Compound  Symmetry  Theory  Remark  ω_max(Γ) [cm⁻¹]
GeO3Zn2  P6_3mc, hexagonal  DFT-r2SCAN  without LO-TO splitting  525